Crystal & Symmetry & System & Theory & Mass that it can give off as H2 [%] \\
\hline
Ni$_9$H & I4/mmm, no. 139 & species: H2, start: crystal & r²SCAN & 0.19 \\